{"compound": "Bi₄HgZnSr₂Ba₂", "space_group": "Cm, No. 8", "method": "HSEsol", "calculated band gap [eV]": 0.21}
{"compound": "GaHf₄GeC₂(112̄0)", "space_group": "P6̄m2, No. 187", "system": "6.5 Å film", "method": "HISS", "calculated band gap [eV]": 0.00}
{"compound": "K2W2O7", "space_group": "P21/c", "method": "hybrid DFT (HSE06)", "calculated band gap [eV]": 3.75}
{"compound": "VAu₂AgSe₄", "space_group": "P4̄2m, No. 111", "method": "AM05+U", "calculated band gap [eV]": 0.66}
{"compound": "CuBa₂LiP₂(112̄0)", "space_group": "P6̄m2, No. 187", "system": "10.7 Å film", "method": "DFT (r2SCAN)", "calculated band gap [eV]": 0.92}
{"compound": "VPt4S3Se7", "space_group": "Cm", "system": "sheet, 1 layer", "method": "r2SCAN+D3(BJ)", "calculated band gap [eV]": 0.53}
{"compound": "Al", "space_group": "P4₁32, No. 213", "measured": "Al (Fm-3m): band gap = 0 eV (a metal, no gap)", "method": "hybrid DFT (HSE06)", "calculated band gap [eV]": 0.00}
{"compound": "Sc₂Te₃(010)", "space_group": "Immm, No. 71", "system": "8.7 Å film", "method": "HISS", "calculated band gap [eV]": 1.69}